First-principles data

GaInO4Zn (P2/m), nearest-neighbor N_O–Sn_In pair, Ga and Zn ordered in rows, charge 0, on the O site with 1 Ga at 1.94 Å and 3 In at 2.21 to 2.23 Å and the In site with 6 O at 2.17 to 2.23 Å, atom: Ga with 4 O at 1.90 to 2.25 Å and 1 N at 1.92 Å, 1.9 Å from the defect; r2SCAN ΔSCF (remark: such values missed their lab check, which had only other elements); core-level Ga 2p binding-energy shift (relative to the perfect crystal) -0.31 eV; initial-state part of the Ga 2p shift (relative to the perfect crystal) -0.18 eV; final-state (screening) part of the Ga 2p shift (relative to the perfect crystal) -0.13 eV